First-principles data

According to r²SCAN, a Re(Zr) center in zirconia in P4_2/nmc, #137 has a shortest Re–O separation, defect charge -1 of 2.09 Å and a Re displacement from the ideal lattice site, charge state -1 of 0.00 Å.
According to HSE06, a Re(Zn) center in indium gallium zinc oxide in R3m, #160 (remark: this charge state isn't settled) has a shortest Re–O separation, defect charge +2 of 1.87 Å and a Re displacement from the ideal lattice site, charge state +2 of 0.19 Å.
According to DD-RSH-CAM, a Re(Al) center in sapphire (alumina) has a shortest Re–O separation, defect charge +4 of 1.76 Å, a Re displacement from the ideal lattice site, charge state +4 of 0.07 Å, a shortest Re–O separation, defect charge +3 of 1.76 Å, a Re displacement from the ideal lattice site, charge state +3 of 0.06 Å, a shortest Re–O separation, defect charge +2 of 1.89 Å and a Re displacement from the ideal lattice site, charge state +2 of 0.04 Å.
According to r²SCAN, Re on Ti's site in anatase TiO2 in I41/amd has a shortest Re–O separation, defect charge +2 of 1.84 Å, a Re displacement from the ideal lattice site, charge state +2 of 0.09 Å, a shortest Re–O separation, defect charge +1 of 1.88 Å, a Re displacement from the ideal lattice site, charge state +1 of 0.09 Å, a shortest Re–O separation, defect charge 0 of 1.98 Å and a Re displacement from the ideal lattice site, charge state 0 of 0.00 Å.
According to HSE06, a Re(Zn) center in wurtzite zinc oxide in P6_3mc, #186 (remark: this charge state isn't settled) has a shortest Re–O separation, defect charge +4 of 1.75 Å, a Re displacement from the ideal lattice site, charge state +4 of 0.27 Å, a shortest Re–O separation, defect charge +3 of 1.85 Å, a Re displacement from the ideal lattice site, charge state +3 of 0.30 Å, a shortest Re–O separation, defect charge +2 of 1.86 Å and a Re displacement from the ideal lattice site, charge state +2 of 0.35 Å.
According to r²SCAN, a Re(Mg) center in magnesium aluminate spinel in Fd-3m, #227 (remark: this charge state isn't settled) has a shortest Re–O separation, defect charge +1 of 2.00 Å, a Re displacement from the ideal lattice site, charge state +1 of 0.01 Å, a shortest Re–O separation, defect charge 0 of 2.08 Å, a Re displacement from the ideal lattice site, charge state 0 of 0.01 Å, a shortest Re–O separation, defect charge -1 of 1.94 Å and a Re displacement from the ideal lattice site, charge state -1 of 0.49 Å.
At the r²SCAN level, a Re(Si) center in alpha-quartz silica (remark: this charge state isn't settled) shows a shortest Re–O separation, defect charge -3 of 1.95 Å and a Re displacement from the ideal lattice site, charge state -3 of 0.76 Å.